Calculated properties

CCSD(T)//ωB97X-D3(BJ) run on process e⁻ + WF4(OH) → WF4⁻ + OH (DEA, gas phase) (remark: not checked against measurements) finished: thermochemical threshold energy at 0 K = 1.85 eV
B2GP-PLYP-D3(BJ)//ωB97X-D3(BJ) run on gas-phase dissociative electron attachment e⁻ + ScCl2(NEt2) → ScCl(NEt2) + Cl⁻ (remark: not checked against measurements) finished: thermochemical threshold energy at 0 K = 1.91 eV